Simulation summary

sigma-9 (114)[1-10] symmetric tilt grain boundary in bcc Mo containing As, one solute per 0.84 nm² of boundary area
functional: DFT-r2SCAN
remark: this method missed its lab check
segregation energy from a substitutional site in bulk Mo (negative if bound) (most stable site): -1.60 eV